First-principles data

## the gas-phase ion-pair formation e⁻ + CuCp(PH3) → CuCp⁻ + PH3⁺ + e⁻
B2GP-PLYP-D3(BJ)//ωB97X-D3(BJ) results
remark: not checked against measurements; a structure keeps a stray imaginary mode
minimum energy thermochemically required for the reaction at 0 K: 10.85 eV

## bare Mo(110), ordered monolayer of the sulfonic acid C4H10O3S (R-SO3H → RSO3* + ½ H2, R = butyl), 3.58 molecules per nm², 1 per cell
optB88-vdW on rev-vdW-DF2 geometries results
remark: this kind of calculation missed its lab check; such changes were mostly too negative; noisy by about 0.05 eV
Φ_coated − Φ_uncoated: -2.63 eV